Computed values

Calculations on a surface Ta atom (bonded to 5 N, and to F of the adsorbate; 0.7 Å below the adsorbate-free surface's top heavy atom) beside intact adsorbed CHF3 on clean cubic TaN(100) in a distorted geometry (coverage 0.65 per nm²) with PBEsol ΔSCF on r2SCAN+rVV10 geometries (remark: its lab check passed, but had no case like this; the thin slab distorts; the surface is metastable, as it has a lower form; the slab is probably too thin, so it may be 0.4 eV off; its calibration, in a metal, may not carry over) yield a Ta 4f7/2 binding energy (referenced to the Fermi level, calibrated to one measured line) of 23.76 eV.